r2SCAN+rVV10 predicts that CsLaCdTe3 [Cmcm] has an elastic tensor component C<sub>11</sub> of 46.0 GPa, an elastic tensor component C<sub>12</sub> of 13.1 GPa, an elastic tensor component C<sub>13</sub> of 9.3 GPa, an elastic tensor component C<sub>22</sub> of 23.1 GPa, an elastic tensor component C<sub>23</sub> of 9.1 GPa and an elastic tensor component C<sub>33</sub> of 55.3 GPa.